We ran hybrid DFT (HSE06) on Mn on Hf's site in monoclinic HfO2 (P21/c) (charge 0, spin 3/2, about C1 symmetry, nucleus: O with 1 Mn at 1.84 Å and 2 Hf at 2.09 to 2.15 Å, 1.84 Å from the atom with the most spin) and found that its ¹⁷O HFC principal value A_ii (lowest in magnitude) is -2.67 MHz, its intermediate-magnitude principal value of the ¹⁷O hyperfine tensor is -5.00 MHz, its ¹⁷O A-tensor eigenvalue of largest magnitude is 11.5 MHz and its core contribution to the ¹⁷O Fermi contact term is -0.05 MHz.